DFT results

Crystal, Case, Functional, Remark, Result
V_O near the a-Al2O3/a-InGa3Zn2O8 interface, "4.0 Å deep in the a-InGa3Zn2O8 layer measured from interface 1, bonded to 2 Ga and 1 In", HISS, one site in one model; a metastable level in HSE06; the glass itself may hold the carrier; a nearby site is lower; a lower state of another sort isn't counted; not converged with the cell's size; a lower structure may be missing; the same calculation in HSE06 missed its lab check, thermodynamic transition level ε(+2/+1) relative to the valence band maximum of amorphous InGa3Zn2O8 3.48 eV
tungsten substituting for gallium near the interface of amorphous HfO2 on amorphous InGa3Zn2O8, "in the amorphous InGa3Zn2O8, 1.5 Å away from interface 1", DFT (r2SCAN), one site in one model; one charge is only metastable; the glass itself may hold the carrier; includes a wider rearrangement of the stack; the same calculation in HSE06 missed its lab check, thermodynamic transition level ε(+3/+2) relative to the valence band maximum of amorphous InGa3Zn2O8 2.41 eV